Calculated properties

## WReSe4, sheet
DFT-PBEsol results
density of states within about 0.2 eV of the Fermi energy: 0.372 states/eV per atom

## MoCoGe (P6₃mc), pressurized to 6 GPa
SCAN results
density of states within about 0.2 eV of the Fermi energy: 0.942 states/eV per atom